Simulation summary

With HSE06, on rev-vdW-DF2's cells, we obtain for PdThTe₂ (P3m1) a ΔEg (HSE06) at 1% in-plane tensile strain of 9.4 meV. With r2SCAN, we obtain for ZrP₂Se₆ (P4₂/m) a shear modulus of 13 GPa and a modulus of elasticity in tension of 33 GPa.